Computed values

Rb2SrSnTe4 (I-42m) by r2SCAN → lowest optical phonon at the zone centre (negative if imaginary) 46.75 cm⁻¹
Zn3InAlSe6 (R3, no. 146) by PBEsol+D3(BJ) (remark: doubtful: it includes the strain energy of another functional's geometry) → energy of formation -0.6 eV/atom